Calculated properties

1. V_O + H near the interface of m-HfO2(001) on amorphous SiO2, 0.8 Å into the monoclinic HfO2 from interface 2: HSE06 (remark: one site in one model; a metastable level; the passivant doesn't stay bonded at the defect; includes a wider rearrangement of the stack; its depth differs with its charge; this method missed its lab check) (+3/+2) charge transition level above the VBM of monoclinic HfO2 3.85 eV
2. CH2CHCHCH2 adsorbate on Rh(100): detailed balance with unit sticking on optB88-vdW//rev-vdW-DF2 (remark: the same calculation in rev-vdW-DF2 missed its lab check on binding energies) base-10 logarithm of the desorption rate constant in s⁻¹ at 200 °C -9.8, base-10 logarithm of the desorption rate constant in s⁻¹ at 300 °C -5.0, base-10 logarithm of the desorption rate constant in s⁻¹ at 400 °C -1.7
3. elementary step CHNH2* → CNH2* + H* on the Al/Cu-terminated θ-CuAl2(101) surface: rev-vdW-DF2 (remark: this method missed its lab check) Ea from the adsorbed reactant 1.19 eV
4. non-crystalline Ga-Zn oxide of metal composition Ga:Zn = 1:1, O atom (bonded to 2 Ga and 1 Zn; to 2 Ga and 2 Zn without the defect; 3.58 Å from the defect) at interstitial H (charge -1; as a hydroxyl; nearest metals Zn at 2.4 Å, Zn at 2.5 Å, Ga at 2.6 Å, Zn at 2.7 Å and Ga at 2.9 Å): LAK on r²SCAN geometries (remark: such values missed their lab check; a learned potential made the glass; metals trap two of the electrons) C_Q (e²qQ/h) of ¹⁷O 3.81 MHz
5. single-layer Ga2O3 with an α-In2Se3-type structure, relaxed from a polar start, fourfold metal below and sixfold above: r²SCAN+rVV10 (remark: not checked against measurements) Ev(K) vs. top-surface vacuum level -8.976 eV, CBM energy at the Γ point referenced to the top-surface vacuum level -7.047 eV
6. monoclinic hafnium oxide [No. 14], C–La defect pair (C_O–La_Hf), charge +2, spin 1/2, on the O site with 3 Hf at a mean 2.08 Å, about C1 symmetry, nucleus: La with 7 O at 2.23 to 2.90 Å, part of the defect, 3.22 Å from the atom with the most spin: PBEsol on HSE06 geometries (remark: the isotropic part lacks core polarization) ¹³⁹La Fermi contact hyperfine coupling 14.7 MHz, axial component T of the ¹³⁹La A-tensor (A∥ = a_iso + 2T) 5.10 MHz
7. α-silicon nitride, interstitial Mn (Mn_i): HSE06 (remark: a lower state may be missing; a further charge may be stable; this method missed its lab check) q_max (stable charge states) 2 e
8. wurtzite AlN co-doped with Ca (25% of cation sites) and Ge (25% of cation sites), stress-free, one quasi-random Al24Ca12Ge12N48 cell, uniform polarization reversal through the layered hexagonal structure: r²SCAN+rVV10 transition-state cell volume normalized per cation site 23.04 Å^3, axial ratio c/a of the saddle-point configuration 1.285, theoretical band gap (at the transition state) 1.21 eV
9. subsurface N interstitial at the Ir(211) stepped surface, the most weakly bound atom of an adsorbed layer of 9.6 N atoms/nm² (7 per cell), with the others left on the surface, most stable site up to 2.15 Å deep: rev-vdW-DF2 signed vertical distance of N above the clean slab's top atoms -1.05 Å, N–Ir NN distance 1.94 Å, distance d_N–N to the nearest neighbouring N of the overlayer 2.81 Å, q_Bader(N) -0.79 e
10. bare ruthenium (0001) substrate, band of the antisymmetric C-H stretch of CH2 bonded to N and Ru (one mode per cell) at the reacting site after the step NMe2* → MeN=CH2* + H* (earlier: NMe2 is adsorbed alone), 1.0 nm² cell: PBEsol (remark: such values missed their lab check in r2SCAN+rVV10; the product may have lower forms) harmonic vibrational frequency 2937 1/cm
11. CH3CH(CH3)OH on C6H6-precovered Mo(110) (1.7 C6H6/nm²), 1.75 nm² cell: rev-vdW-DF2 (remark: this method missed its lab check on clean surfaces) chemisorption or physisorption energy (negative if bound) -0.84 eV
12. tetragonal lead titanate, Pd on the Ti site (Pd_Ti): HSE06 (remark: less sure for a partly filled d or f shell; the host's gap is unsure) acceptor level (0/−1) above Ev 0.89 eV, acceptor level (0/−1) below Ec 2.22 eV, double acceptor level (−1/−2) above Ev 1.15 eV, double acceptor level (−1/−2) below Ec 1.96 eV
13. non-crystalline In-Zn oxide of metal composition In:Zn = 2:1, O atom (bonded to 4 In; 3.15 Å from the defect) at interstitial H (charge +1; as a hydroxyl; nearest metals In at 2.7 Å, In at 2.8 Å, Zn at 2.8 Å, In at 2.9 Å and In at 3.1 Å): r2SCAN (remark: not checked against measurements; a learned potential made the glass; without the cell's charged background, about 0.2 eV higher per unit of positive charge; with the core hole its sign may differ) initial-state oxygen 1s core-electron binding energy minus its mean value in the film without defects 0.09 eV, initial-state ΔBE(O 1s) vs. the same atom without the defect 0.15 eV
14. *Mo(PF3)2 → *Mo(PF3) + *PF3 on the Si-terminated (110) facet of Mo5Si3: r²SCAN+rVV10//rev-vdW-DF2 (remark: the same calculation in rev-vdW-DF2 missed its lab check; an earlier saddle may be higher) Ea from the adsorbed reactant 1.92 eV
15. first intermediate (INT1) of the OH⁻-induced Si-Si bond cleavage in SiH2(SiH3)-SiH3 (silicon cluster model) in water, no further explicit waters, etchant at 1 mol/L, associative path; at this point: adduct: ωB97M-V/SMD//B3LYP-D4 WBI of the Si–Si bond to the leaving group 0.63, IAO-derived charge of the silicon center 0.63 e, IAO charge q(Si) of the leaving atom 0.05 e, Wiberg bond index of the newly formed Si–O bond 0.48
16. α-cristobalite SiO2(101) with 4.9 single silanols per nm², band of the Si-O stretch of OH bonded to Si (mixed with the bend of OH bonded to Si; motion of the slab's own bonds; the higher in wavenumber of 2 such; 2 modes per cell) at the reacting site after the step O-Ru(C5H5)* + H2O + H2O → O-Ru(OH)* + CpH + H2O (earlier: RuCp2 binds at O-H and loses Cp as CpH), 1.6 nm² cell: r²SCAN+rVV10 (remark: not checked against measurements; the product may have lower forms) out-of-plane IR intensity per cell 91 km/mol